Computed values

formula, symmetry, system, functional, computed electronic band gap [eV], measured
PbZn2N2, P2/m, -, LDA, 0.00, -
Sc2InAlN4, R3m, +1.5% isotropic strain within the (0001) plane, GGA-PBE, 0.97, -
lithium metagallate, P41212, -, HSE06@PBE, 5.04, LiGaO2 (Pna21): band gap = 5.2 eV
Li4YSbO6, C2, -, HSE06@PBE, 5.40, -